Relaxed structures from a DFT study of interstitial Al in MgZn3Se4 (P-43m)

They can include metastable forms and reference structures, such as a clean host or a free molecule. Learned potentials proposed many of the starting structures, and made any amorphous part.

A periodic cell (AlMg6Se24Zn18, charge +3), relaxed in r2SCAN with forces of up to 0.11 eV/Å left:
49
Lattice="-5.7376 -5.7376 5.7376 -5.7376 5.7376 5.7376 -5.7376 0 -11.4751" pbc="T T T"
Se -7.195 1.408 -7.225
Zn -8.599 -2.691 -5.729
Mg -5.721 -0.006 -5.713
Zn -8.594 2.679 -5.732
Se -9.956 -4.362 -4.328
Se -7.153 -1.483 -4.251
Se -9.99 1.409 -4.234
Zn -11.274 3.043 -3.036
Zn -8.521 -0.027 -2.863
Zn -2.886 -0.027 -2.848
Zn -11.635 -2.715 -2.699
Zn -5.496 2.67 -2.672
Se -9.92 -1.536 -1.511
Se -4.267 -1.466 -1.458
Se -7.194 1.479 -1.466
Se -7.152 -4.252 -1.442
Se -15.689 -1.399 -1.378
Se -12.965 1.379 -1.387
Se -9.986 4.246 -1.421
Zn -8.544 -2.89 0.042
Al -14.328 -0.006 0.008
Mg -11.207 -0.016 0.002
Mg -5.725 -0.011 0.011
Mg -0.24 -0.014 0.016
Zn -8.562 2.857 0.038
Se -9.974 -4.286 1.448
Se -12.969 -1.402 1.394
Se -7.186 -1.468 1.475
Se -9.936 1.486 1.514
Se -4.254 1.477 1.487
Se -7.207 4.298 1.475
Zn -5.96 2.666 2.684
Zn -5.762 -2.878 2.87
Zn -8.566 -0.032 2.872
Zn -2.92 -0.033 2.88
Zn -11.429 2.855 2.888
Zn -14.301 0.004 3.076
Se -7.25 -4.248 4.248
Se -4.298 -1.48 4.268
Se -9.986 -1.441 4.284
Se -7.214 1.452 4.309
Zn -8.63 -2.877 5.722
Mg -5.731 -0.006 5.732
Zn -8.646 2.849 5.71
Mg -11.46 -0.009 5.752
Se -7.195 -1.496 7.178
Se -10.029 1.489 7.205
Se -7.268 4.199 7.261
Zn -8.604 0.01 8.416

A periodic cell (AlMg6Se24Zn18, charge +1), relaxed in r2SCAN with forces of up to 0.20 eV/Å left:
49
Lattice="-5.7376 -5.7376 5.7376 -5.7376 5.7376 5.7376 -5.7376 0 -11.4751" pbc="T T T"
Se -7.185 -1.44 -10.024
Se -7.201 1.44 -7.222
Zn -8.698 -2.802 -5.981
Zn -8.632 2.791 -5.764
Mg -5.754 0.007 -5.721
Se -10.026 1.446 -4.268
Se -10.027 -4.253 -4.239
Se -7.249 -1.457 -4.23
Zn -2.799 0.026 -2.879
Zn -5.705 2.792 -2.861
Zn -11.498 2.86 -2.931
Zn -11.522 -2.831 -2.839
Zn -8.656 0.037 -2.816
Se -12.973 1.459 -1.592
Se -7.246 -4.25 -1.456
Se -15.717 -1.478 -1.475
Se -7.196 1.448 -1.454
Se -10.049 -1.447 -1.442
Se -4.18 -1.387 -1.403
Se -10.078 4.158 -1.374
Zn -8.657 -2.832 0.027
Mg -11.507 0.019 0.029
Mg -5.74 0.018 0.033
Zn -8.526 2.838 0.046
Se -7.203 -1.482 1.447
Se -9.982 -4.305 1.461
Se -12.959 -1.608 1.479
Se -9.895 1.454 1.512
Se -4.261 1.496 1.453
Se -7.17 4.29 1.463
Al -13.084 1.584 1.609
Zn -5.744 -2.885 2.815
Zn -2.854 0.032 2.807
Zn -8.537 -0.043 2.909
Zn -5.712 2.881 2.863
Zn -14.436 -0.27 2.958
Zn -11.233 2.956 2.956
Se -9.998 -1.494 4.242
Se -4.329 -1.394 4.177
Se -7.167 -4.248 4.261
Se -7.184 1.49 4.264
Zn -8.603 -2.878 5.712
Mg -11.445 -0.019 5.701
Mg -5.765 0.009 5.743
Zn -8.559 2.859 5.755
Se -7.213 -1.484 7.182
Se -10.013 1.477 7.159
Zn -8.646 -0.029 8.531
Mg -11.456 -0.011 11.436

A periodic cell (AlMg6Se24Zn18, charge -1), relaxed in r2SCAN:
49
Lattice="-5.7376 -5.7376 5.7376 -5.7376 5.7376 5.7376 -5.7376 0 -11.4751" pbc="T T T"
Se -7.242 1.422 -7.4
Se -9.885 -1.557 -7.208
Mg -5.67 0.105 -5.924
Zn -8.724 2.649 -5.934
Mg -11.393 -5.672 -5.674
Zn -8.086 -3.308 -5.324
Se -10.095 1.389 -4.358
Se -7.15 -1.225 -4.346
Se -10.087 -4.19 -4.059
Zn -5.482 -2.424 -3.013
Zn -11.597 2.738 -2.985
Zn -5.625 2.728 -2.98
Zn -8.674 0.038 -2.875
Zn -2.619 0.112 -2.926
Zn -11.573 -2.692 -2.848
Se -13.081 1.371 -1.652
Se -4.034 -1.235 -1.489
Se -7.196 1.467 -1.497
Se -10.178 -1.231 -1.4
Se -10.204 3.941 -1.386
Se -6.963 -3.392 -1.286
Mg -5.742 -0.017 -0.036
Zn -8.762 -2.507 0.097
Zn -8.598 2.763 0.084
Mg -11.782 0.178 0.203
Se -12.887 -1.934 1.195
Se -9.841 -4.305 1.347
Se -4.283 1.468 1.423
Se -7.159 4.301 1.351
Se -7.204 -1.325 1.58
Se -9.999 1.49 1.58
Al -13.398 1.083 2.533
Zn -5.629 -2.799 2.827
Zn -2.93 -0.1 2.786
Zn -5.741 2.891 2.796
Zn -8.61 0.049 2.988
Zn -13.828 -1.1 3.403
Se -10.066 -1.491 4.218
Se -4.32 4.274 4.234
Se -7.081 -4.18 4.278
Se -7.173 1.523 4.269
Mg -11.801 0.094 5.316
Mg -5.719 -0.11 5.584
Zn -8.636 -2.877 5.69
Zn -8.621 2.867 5.717
Se -10.15 1.44 7.009
Se -7.285 -1.419 7.114
Se -7.193 4.259 7.129
Zn -8.798 -0.011 8.435

A periodic cell (AlMg6Se24Zn18, charge -3), relaxed in r2SCAN with forces of up to 0.14 eV/Å left:
49
Lattice="-5.7376 -5.7376 5.7376 -5.7376 5.7376 5.7376 -5.7376 0 -11.4751" pbc="T T T"
Se -9.882 -1.402 -7.299
Se -7.147 1.404 -7.215
Mg -5.543 -0.006 -5.901
Zn -8.16 -2.69 -5.782
Zn -8.594 2.716 -5.757
Mg -11.52 -0.513 -5.513
Al -9.388 -4.463 -4.904
Se -11.472 -3.317 -4.75
Se -9.929 1.249 -4.36
Se -12.835 4.241 -4.343
Se -6.879 -1.284 -4.203
Zn -11.21 2.868 -3.083
Zn -2.804 -0.154 -3.014
Zn -8.526 -0.048 -2.877
Zn -11.964 -2.392 -2.658
Zn -14.967 0.735 -1.695
Se -12.548 1.61 -1.589
Se -4.115 -1.602 -1.481
Se -9.932 -1.513 -1.493
Se -7.095 1.413 -1.501
Se -9.804 4.188 -1.525
Zn -8.463 -2.928 -0.088
Mg -5.608 -0.092 -0.095
Mg -11.412 -0.006 -0.043
Zn -8.505 2.782 -0.014
Se -9.862 -4.331 1.349
Se -4.164 1.383 1.34
Se -12.775 -1.654 1.377
Se -7.183 -1.426 1.384
Se -9.932 1.411 1.469
Se -7.072 4.089 1.46
Zn -14.357 -0.092 2.618
Zn -11.309 -2.963 2.811
Zn -2.777 -0.016 2.773
Zn -5.746 -2.793 2.867
Zn -8.612 -0.089 2.898
Zn -5.693 2.506 2.9
Zn -11.397 2.807 2.875
Se -7.321 -4.306 4.035
Se -12.823 1.357 4.237
Se -9.933 -1.578 4.301
Se -4.408 3.904 4.301
Se -7.161 1.194 4.369
Mg -11.347 -0.051 5.802
Zn -8.505 2.694 5.828
Zn -8.287 -2.806 5.991
Se -10.044 1.509 7.338
Se -7.741 -0.941 7.549
Mg -11.519 -0.027 11.238

A periodic cell (AlMg6Se24Zn18, charge -2, atomic moments summing to 0.5 μB), relaxed in r2SCAN with forces of up to 0.16 eV/Å left:
49
Lattice="-5.7376 -5.7376 5.7376 -5.7376 5.7376 5.7376 -5.7376 0 -11.4751" pbc="T T T"
Se -7.257 1.436 -7.394
Se -9.891 -1.541 -7.241
Mg -5.679 0.126 -5.909
Zn -8.667 2.689 -5.876
Mg -11.399 -5.665 -5.666
Zn -7.966 -3.365 -5.296
Se -7.152 -1.223 -4.352
Se -10.076 1.395 -4.36
Se -10.156 -4.068 -4.154
Zn -5.504 -2.481 -3.039
Zn -11.616 2.745 -3.011
Zn -8.677 0.001 -2.871
Zn -2.636 0.084 -2.887
Zn -5.626 2.712 -2.928
Zn -11.597 -2.658 -2.823
Se -13.076 1.359 -1.693
Se -4.069 -1.278 -1.481
Se -7.176 1.385 -1.51
Se -10.288 4.015 -1.459
Se -10.187 -1.23 -1.384
Se -7.001 -3.464 -1.344
Zn -8.493 2.955 -0.075
Mg -5.735 -0.04 -0.02
Zn -8.742 -2.529 0.075
Mg -11.778 0.226 0.233
Se -12.81 -1.917 1.225
Se -9.823 -4.313 1.366
Se -4.291 1.487 1.423
Se -9.921 1.577 1.468
Se -7.104 4.29 1.489
Se -7.212 -1.331 1.575
Al -13.604 0.98 2.503
Zn -5.641 -2.801 2.816
Zn -2.93 -0.083 2.768
Zn -8.635 0.102 2.927
Zn -5.72 2.871 2.888
Zn -13.696 -1.137 3.595
Se -10.016 -1.479 4.205
Se -7.087 -4.184 4.284
Se -7.176 1.487 4.296
Se -4.289 4.285 4.281
Mg -11.873 -0.016 5.301
Mg -5.703 -0.126 5.606
Zn -8.621 -2.867 5.687
Zn -8.648 2.838 5.711
Se -10.198 1.422 6.987
Se -7.306 -1.4 7.126
Se -7.221 4.259 7.094
Zn -8.828 0.011 8.429

A periodic cell (AlMg6Se24Zn18, atomic moments summing to 0.4 μB), relaxed in r2SCAN:
49
Lattice="-5.7376 -5.7376 5.7376 -5.7376 5.7376 5.7376 -5.7376 0 -11.4751" pbc="T T T"
Se -7.161 1.38 -7.393
Zn -8.564 -2.681 -5.875
Zn -8.671 2.609 -5.928
Mg -5.638 0.065 -5.826
Mg -11.369 -5.661 -5.676
Se -10.171 -3.805 -4.356
Se -7.157 -1.338 -4.312
Se -10.042 1.393 -4.305
Se -12.854 4.248 -4.322
Zn -5.594 -2.669 -2.899
Zn -8.62 0.008 -2.851
Zn -2.649 -0.008 -2.87
Zn -11.535 2.741 -2.897
Zn -11.595 -2.606 -2.764
Zn -5.547 2.584 -2.814
Se -4.132 -1.35 -1.47
Se -13.043 1.455 -1.495
Se -15.728 -1.465 -1.442
Se -10.124 -1.246 -1.364
Se -7.175 1.402 -1.426
Se -10.065 4.018 -1.405
Se -7.125 -3.813 -1.317
Mg -5.704 -0.035 0.03
Zn -8.723 -2.612 0.098
Zn -8.57 2.763 0.078
Mg -11.781 0.087 0.292
Se -12.66 -2.173 1.187
Se -9.794 -4.373 1.432
Se -4.254 1.512 1.417
Se -7.123 4.253 1.403
Se -7.208 -1.377 1.558
Se -10.002 1.468 1.554
Al -13.74 1.224 2.251
Zn -14.17 -1.049 2.683
Zn -2.832 -0.01 2.681
Zn -5.715 -2.831 2.844
Zn -8.609 0.035 2.948
Zn -5.696 2.891 2.857
Se -4.249 -1.356 4.139
Se -10.048 -1.48 4.241
Se -7.114 -4.223 4.294
Se -7.179 1.51 4.262
Mg -11.529 0.077 5.629
Zn -8.6 -2.834 5.702
Mg -5.764 -0.035 5.689
Zn -8.565 2.898 5.711
Se -10.048 1.522 7.129
Se -7.312 -1.366 7.184
Zn -8.723 0.056 8.564

A periodic cell (AlMg6Se24Zn18, charge +2, atomic moments summing to 0.6 μB), relaxed in r2SCAN with forces of up to 0.10 eV/Å left:
49
Lattice="-5.7376 -5.7376 5.7376 -5.7376 5.7376 5.7376 -5.7376 0 -11.4751" pbc="T T T"
Se -7.206 1.432 -7.226
Zn -8.608 -2.716 -5.742
Mg -5.722 0.013 -5.73
Zn -8.607 2.72 -5.742
Se -10.034 -4.266 -4.274
Se -7.17 -1.463 -4.265
Se -10.002 1.428 -4.256
Zn -11.379 2.959 -2.96
Zn -8.559 -0.009 -2.873
Zn -2.881 -0.022 -2.874
Zn -11.565 -2.774 -2.786
Zn -5.616 2.765 -2.773
Se -7.176 -4.244 -1.461
Se -9.947 -1.5 -1.498
Se -4.279 -1.454 -1.467
Se -12.916 1.473 -1.471
Se -7.212 1.476 -1.472
Se -9.999 4.269 -1.449
Zn -8.572 -2.875 0.027
Al -14.341 -0.011 -0.004
Mg -11.267 0.009 -0.004
Mg -5.737 0.013 -0.004
Mg -0.206 0.007 -0.002
Zn -8.58 2.866 0.011
Se -9.981 -4.277 1.45
Se -12.904 -1.477 1.455
Se -7.195 -1.453 1.46
Se -1.524 -1.506 1.493
Se -9.961 1.5 1.501
Se -4.259 1.472 1.465
Se -7.211 4.285 1.456
Zn -5.854 2.76 2.767
Zn -5.764 -2.863 2.857
Zn -8.591 -0.02 2.867
Zn -2.906 -0.007 2.862
Zn -11.449 2.873 2.876
Zn -14.319 0.008 3.009
Se -7.25 -4.238 4.231
Se -4.302 -1.459 4.257
Se -9.999 -1.45 4.279
Se -7.228 1.461 4.283
Se -4.306 4.262 4.275
Zn -8.632 -2.872 5.723
Mg -11.476 -0.003 5.735
Mg -5.751 0.011 5.725
Zn -8.641 2.861 5.705
Se -7.213 -1.469 7.181
Se -10.038 1.495 7.193
Zn -8.63 0.009 8.458

A periodic cell (AlMg6Se24Zn18, charge +2, atomic moments summing to 0.5 μB), relaxed in r2SCAN with forces of up to 0.15 eV/Å left:
49
Lattice="-5.7376 -5.7376 5.7376 -5.7376 5.7376 5.7376 -5.7376 0 -11.4751" pbc="T T T"
Se -7.188 1.428 -7.209
Zn -8.685 -2.796 -6.14
Zn -8.607 2.837 -5.786
Mg -5.733 -0.01 -5.727
Se -9.991 1.451 -4.298
Se -12.904 4.293 -4.278
Se -9.962 -4.25 -4.243
Se -7.248 -1.522 -4.221
Zn -11.494 2.834 -2.953
Zn -2.772 0.044 -2.875
Zn -5.686 2.816 -2.854
Zn -11.53 -2.808 -2.802
Zn -8.691 0.056 -2.793
Se -12.973 1.435 -1.576
Se -7.243 -4.247 -1.514
Se -7.185 1.444 -1.478
Se -10.073 -1.419 -1.426
Se -4.135 -1.362 -1.374
Se -10.102 4.112 -1.364
Zn -8.705 -2.8 0.032
Mg -5.733 0.022 0.031
Zn -8.52 2.82 0.037
Mg -11.545 0.058 0.056
Se -7.213 -1.488 1.427
Se -7.18 4.284 1.449
Se -9.986 -4.312 1.463
Se -12.941 -1.554 1.478
Se -9.931 1.439 1.498
Se -4.262 1.496 1.458
Al -13.295 1.809 1.827
Zn -5.763 -2.886 2.797
Zn -2.848 0.035 2.798
Zn -8.53 -0.048 2.904
Zn -5.735 2.861 2.857
Zn -14.452 -0.396 2.956
Zn -11.086 2.958 2.975
Se -4.357 -1.373 4.144
Se -9.978 -1.499 4.233
Se -4.248 4.24 4.25
Se -7.153 -4.24 4.279
Se -7.188 1.474 4.263
Zn -8.604 -2.88 5.725
Mg -11.424 -0.056 5.696
Mg -5.711 5.699 5.677
Mg -5.768 0.006 5.755
Zn -8.543 2.839 5.771
Se -7.206 -1.498 7.193
Se -10.018 1.466 7.153
Zn -8.672 -0.057 8.531

A periodic cell (AlMg6Se24Zn18, charge +1), relaxed in r2SCAN with forces of up to 0.14 eV/Å left:
49
Lattice="-5.7376 -5.7376 5.7376 -5.7376 5.7376 5.7376 -5.7376 0 -11.4751" pbc="T T T"
Mg -5.962 0.195 -11.087
Se -6.545 0.782 -8.067
Al -8.21 2.438 -7.992
Se -10.086 -1.529 -7.111
Zn -8.418 -2.798 -5.816
Mg -5.623 -0.019 -5.782
Zn -8.82 3.048 -5.772
Mg -11.524 -0.026 -5.62
Se -9.729 -4.232 -4.405
Se -7.144 -1.381 -4.296
Se -9.974 1.441 -4.275
Se -13.064 -1.536 -4.02
Zn -11.045 -2.813 -3.008
Zn -5.77 -2.853 -2.867
Zn -11.428 2.817 -2.894
Zn -5.768 2.846 -2.866
Zn -8.537 0.033 -2.848
Zn -2.934 0.004 -2.807
Se -7.221 -4.254 -1.456
Se -12.896 1.452 -1.502
Se -9.929 4.172 -1.476
Se -4.326 -1.471 -1.423
Se -9.947 -1.415 -1.421
Se -7.14 1.44 -1.398
Zn -8.575 -2.87 0.027
Mg -11.525 -0.027 0.034
Zn -8.609 2.785 0.029
Mg -5.713 -0.008 0.117
Se -10.01 -4.246 1.473
Se -12.98 -1.519 1.464
Se -7.216 -1.479 1.53
Se -10.057 1.447 1.493
Se -7.311 4.248 1.522
Se -4.232 1.566 1.732
Zn -2.972 -0.445 2.74
Zn -14.292 -0.038 2.892
Zn -8.681 -0.047 2.86
Zn -5.843 -2.922 2.966
Zn -5.937 2.99 3.082
Se -10.108 -1.441 4.302
Se -7.267 1.334 4.305
Se -7.338 -4.24 4.401
Zn -8.718 -2.793 5.736
Zn -8.759 2.694 5.654
Mg -11.595 -0.021 5.793
Se -7.293 3.976 7.077
Se -10.141 1.452 7.248
Zn -8.812 0.118 8.78
Se -10.389 -1.153 10.147

A periodic cell (AlMg6Se24Zn18, atomic moments summing to 0.4 μB), relaxed in r2SCAN with forces of up to 0.13 eV/Å left:
49
Lattice="-5.7376 -5.7376 5.7376 -5.7376 5.7376 5.7376 -5.7376 0 -11.4751" pbc="T T T"
Se -7.184 1.387 -7.411
Zn -8.729 2.602 -5.958
Mg -5.655 0.071 -5.862
Zn -8.6 -2.751 -5.83
Se -7.173 -1.33 -4.351
Se -10.073 1.384 -4.319
Se -10.011 -4.009 -4.225
Zn -5.529 -2.554 -2.971
Zn -8.631 0.007 -2.876
Zn -2.615 0.052 -2.88
Zn -5.591 2.641 -2.889
Zn -11.572 2.726 -2.91
Zn -11.54 -2.68 -2.826
Se -4.084 -1.293 -1.487
Se -13.065 1.431 -1.488
Se -7.191 1.423 -1.468
Se -10.137 -1.254 -1.395
Se -10.117 4.011 -1.439
Se -6.991 -3.543 -1.221
Mg -5.737 -0.044 -0.005
Zn -8.597 2.779 0.046
Zn -8.776 -2.559 0.138
Mg -17.096 0.043 0.084
Mg -11.75 0.079 0.244
Se -12.749 -2.114 1.128
Se -9.819 -4.357 1.41
Se -4.281 1.48 1.412
Se -7.151 4.28 1.362
Se -10.012 1.482 1.538
Se -7.226 -1.343 1.589
Al -13.535 1.164 2.525
Zn -2.859 -0.034 2.703
Zn -5.708 -2.836 2.828
Zn -5.727 2.894 2.806
Zn -13.893 -1.117 3.01
Zn -8.634 0.057 2.973
Se -10.072 -1.483 4.231
Se -4.258 -1.397 4.177
Se -7.082 -4.211 4.32
Se -7.192 1.529 4.252
Se -4.289 4.261 4.254
Mg -11.615 0.106 5.529
Zn -8.634 -2.86 5.702
Mg -5.793 -0.036 5.669
Zn -8.601 2.88 5.71
Se -10.065 1.479 7.114
Se -7.156 4.235 7.149
Se -7.29 -1.419 7.166
Zn -8.712 0.02 8.542

A periodic cell (AlMg6Se24Zn18, atomic moments summing to 0.4 μB), relaxed in r2SCAN with forces of up to 0.13 eV/Å left:
49
Lattice="-5.7376 -5.7376 5.7376 -5.7376 5.7376 5.7376 -5.7376 0 -11.4751" pbc="T T T"
Se -7.288 1.403 -7.157
Zn -8.624 -2.422 -6.792
Mg -11.167 -0.228 -5.761
Zn -8.61 2.92 -5.726
Mg -5.896 -0.106 -5.626
Al -9.078 -2.083 -4.509
Se -9.946 1.492 -4.266
Se -12.801 4.333 -4.341
Se -4.352 1.414 -4.244
Se -9.998 -4.341 -4.031
Se -6.978 -1.306 -3.644
Zn -11.418 2.885 -2.926
Zn -5.756 2.865 -2.858
Zn -11.596 -2.902 -2.794
Zn -2.889 0.014 -2.831
Zn -8.673 0.184 -2.608
Se -12.939 1.429 -1.664
Se -15.687 -1.444 -1.505
Se -10.16 -1.42 -1.4
Se -7.254 -4.338 -1.332
Se -4.136 -1.47 -1.316
Se -7.212 1.61 -1.302
Se -10.09 4.221 -1.344
Mg -17.087 0.103 -0.064
Zn -8.79 -2.911 -0.021
Mg -5.729 -0.006 0.033
Mg -11.593 0.12 0.077
Zn -8.647 2.936 0.16
Se -7.375 -1.474 1.304
Se -4.24 1.625 1.312
Se -12.973 -1.451 1.516
Se -10.041 1.493 1.568
Se -7.198 4.278 1.577
Zn -5.878 -2.98 2.513
Zn -2.789 0.154 2.589
Zn -8.537 0.032 2.869
Zn -5.696 2.833 2.899
Zn -14.35 -0.117 3.041
Zn -11.344 2.747 3.204
Se -4.569 -1.214 3.505
Se -7.143 -4.237 4.185
Se -9.995 -1.433 4.185
Se -7.066 1.382 4.324
Zn -8.56 -2.8 5.583
Zn -8.426 2.827 5.743
Mg -11.469 -0.105 5.757
Se -7.151 -1.529 7.115
Se -9.948 1.409 7.086
Zn -8.569 -0.082 8.462

A periodic cell (AlMg6Se24Zn18, charge -1), relaxed in r2SCAN:
49
Lattice="-5.7376 -5.7376 5.7376 -5.7376 5.7376 5.7376 -5.7376 0 -11.4751" pbc="T T T"
Zn -8.463 0.034 -8.614
Se -9.909 -1.419 -7.279
Se -7.077 1.376 -7.112
Zn -8.674 -2.908 -5.787
Mg -11.422 -0.095 -5.751
Zn -8.569 2.817 -5.788
Mg -5.477 -0.067 -5.43
Se -10.148 -4.291 -4.367
Se -7.286 -1.565 -4.299
Se -10.029 1.481 -4.346
Se -12.935 -1.439 -4.212
Al -3.901 -1.063 -3.281
Zn -8.601 0.044 -2.996
Zn -11.508 -2.914 -2.858
Zn -11.532 2.819 -2.922
Zn -14.38 -0.069 -2.785
Zn -3.634 1.18 -2.298
Se -10.012 -1.381 -1.651
Se -7.461 -4.43 -1.45
Se -12.971 1.437 -1.478
Se -7.229 1.483 -1.549
Se -10.117 4.187 -1.489
Se -4.542 -2.243 -1.245
Mg -5.351 0.061 -0.437
Zn -8.483 -2.577 -0.158
Mg -0.103 -0.006 -0.166
Mg -11.501 -0.098 -0.069
Zn -8.651 2.827 -0.039
Se -10.132 -3.632 1.218
Se -7.04 -1.256 1.287
Se -13.114 -1.361 1.429
Se -10.041 1.336 1.401
Se -4.162 1.423 1.427
Se -7.241 4.128 1.544
Zn -5.657 -2.689 2.715
Zn -8.592 -0.09 2.802
Zn -14.614 -0.039 2.818
Zn -11.738 2.511 2.762
Zn -5.691 2.735 2.813
Zn -11.634 -2.668 2.869
Se -7.072 -3.982 4.207
Se -7.145 1.327 4.235
Se -10.051 -1.399 4.319
Se -4.301 4.172 4.261
Zn -8.569 -2.799 5.772
Mg -11.607 -0.002 5.815
Zn -8.494 2.572 5.831
Se -7.218 4.225 7.113
Se -10.029 1.349 7.301

A periodic cell (AlMg6Se24Zn18, charge -1), relaxed in r2SCAN:
49
Lattice="-5.7376 -5.7376 5.7376 -5.7376 5.7376 5.7376 -5.7376 0 -11.4751" pbc="T T T"
Se -7.245 -1.454 -9.939
Zn -8.635 -0.041 -8.492
Se -9.931 -1.725 -7.257
Se -9.988 4.222 -7.216
Se -7.217 1.394 -7.055
Zn -8.571 -3.445 -5.734
Zn -8.609 2.847 -5.655
Mg -11.106 -0.193 -5.579
Mg -6.006 -0.241 -5.318
Se -8.252 -1.015 -4.382
Se -4.334 1.387 -4.227
Se -10.239 -4.434 -4.143
Se -10.155 1.7 -4.13
Al -7.021 -3.016 -3.851
Zn -2.748 0.062 -2.894
Zn -5.736 2.861 -2.868
Zn -11.542 -2.88 -2.707
Zn -11.624 2.966 -2.724
Zn -8.95 0.262 -2.496
Se -13.014 1.226 -1.754
Se -7.438 -4.209 -1.562
Se -7.137 1.452 -1.396
Se -3.877 -1.406 -1.266
Se -10.289 -1.352 -1.203
Se -10.169 4.171 -1.167
Zn -8.79 -2.849 -0.007
Mg -5.671 -0.098 0.002
Zn -8.535 2.793 0.089
Mg -11.779 0.37 0.323
Se -7.135 -1.638 1.39
Se -7.129 4.293 1.442
Se -4.249 1.411 1.493
Se -13.048 -1.461 1.625
Se -9.662 1.246 1.584
Zn -10.603 3.335 2.573
Zn -5.614 -2.961 2.745
Zn -5.708 2.818 2.877
Zn -8.325 -0.2 2.968
Zn -14.607 -0.146 3.029
Se -7.102 -4.26 4.218
Se -9.953 -1.538 4.27
Se -6.955 1.294 4.367
Mg -11.546 0.029 5.512
Zn -8.571 -2.988 5.719
Mg -5.799 5.635 5.711
Zn -8.376 2.677 5.811
Se -10.004 1.331 7.038
Se -7.137 -1.611 7.135
Zn -8.662 -0.209 8.386

A periodic cell (AlMg6Se24Zn18, atomic moments summing to 0.4 μB), relaxed in r2SCAN with forces of up to 0.16 eV/Å left:
49
Lattice="-5.7376 -5.7376 5.7376 -5.7376 5.7376 5.7376 -5.7376 0 -11.4751" pbc="T T T"
Se -7.24 1.393 -7.163
Zn -8.259 -2.97 -6.731
Zn -8.542 2.88 -5.752
Mg -11.357 -0.116 -5.723
Mg -5.865 -0.087 -5.61
Al -7.856 -3.392 -4.447
Se -9.868 1.42 -4.329
Se -12.828 4.326 -4.319
Se -4.317 1.419 -4.238
Se -10.095 -4.318 -3.969
Se -7.085 -1.24 -3.677
Zn -11.325 2.885 -3.047
Zn -2.866 -0.009 -2.854
Zn -5.767 2.844 -2.862
Zn -11.55 -2.817 -2.691
Zn -8.769 0.123 -2.547
Se -12.706 1.117 -2.129
Se -15.681 -1.459 -1.495
Se -7.28 -4.287 -1.38
Se -4.13 -1.461 -1.325
Se -7.228 1.573 -1.327
Se -10.119 4.155 -1.317
Se -10.188 -1.379 -1.246
Zn -8.729 -2.863 0.036
Mg -5.752 -0.013 0
Mg -17.091 0.081 -0.03
Mg -11.775 0.312 0.14
Zn -8.614 2.885 0.168
Se -7.246 -1.489 1.416
Se -4.27 1.486 1.421
Se -12.999 -1.472 1.541
Se -7.175 4.275 1.544
Se -9.97 1.459 1.601
Zn -5.76 -2.918 2.706
Zn -2.85 0.033 2.755
Zn -8.545 -0.046 2.909
Zn -5.696 2.844 2.903
Zn -14.419 -0.155 3.047
Zn -11.314 2.822 3.12
Se -4.292 -1.479 4.023
Se -7.133 -4.301 4.191
Se -9.998 -1.507 4.246
Se -7.098 1.392 4.302
Zn -8.597 -2.978 5.614
Mg -11.496 -0.067 5.706
Zn -8.442 2.83 5.764
Se -7.157 -1.67 7.065
Se -9.994 1.434 7.076
Zn -8.675 -0.214 8.29

A periodic cell (AlMg6Se24Zn18, charge +2, atomic moments summing to 0.6 μB), relaxed in r2SCAN with forces of up to 0.12 eV/Å left:
49
Lattice="-5.7376 -5.7376 5.7376 -5.7376 5.7376 5.7376 -5.7376 0 -11.4751" pbc="T T T"
Se -7.305 1.393 -7.135
Zn -8.754 -2.914 -5.687
Mg -5.862 -0.114 -5.706
Zn -8.77 2.739 -5.724
Mg -11.561 -0.089 -5.637
Se -10.117 -4.309 -4.202
Se -7.305 -1.565 -4.219
Se -4.33 1.341 -4.223
Se -10.102 1.392 -4.184
Zn -8.637 -0.033 -2.858
Zn -11.579 2.837 -2.858
Zn -11.599 -2.959 -2.795
Zn -2.916 -0.149 -2.765
Se -13.129 1.492 -1.501
Se -7.162 1.514 -1.549
Se -4.367 -1.576 -1.426
Se -10.048 -1.501 -1.391
Se -10.103 4.184 -1.423
Zn -8.566 -3.116 -0.077
Mg -11.758 0.039 -0.078
Mg -5.786 -0.026 -0.008
Zn -8.633 2.838 -0.022
Mg -0.091 -0.056 0.06
Zn -9.823 -1.268 1.252
Se -13.094 -1.543 1.494
Se -7.27 -1.529 1.487
Se -1.57 -1.505 1.516
Se -10.041 1.367 1.454
Se -4.368 1.378 1.542
Se -7.291 4.164 1.524
Al -11.448 -2.811 2.776
Zn -14.521 -0.07 2.91
Zn -2.958 -0.084 2.936
Zn -11.549 2.807 2.883
Zn -5.782 2.82 2.924
Zn -5.8 -2.974 2.973
Zn -8.566 0.037 3.101
Se -12.958 1.302 4.225
Se -7.304 -4.348 4.313
Se -4.389 -1.515 4.323
Se -4.357 4.22 4.332
Se -10.058 -1.567 4.366
Se -7.233 1.477 4.407
Mg -11.57 -0.091 5.832
Zn -8.716 2.827 5.843
Zn -8.641 -3.025 5.872
Se -7.302 -1.545 7.291
Se -10.124 1.405 7.251
Zn -8.733 -0.077 8.634
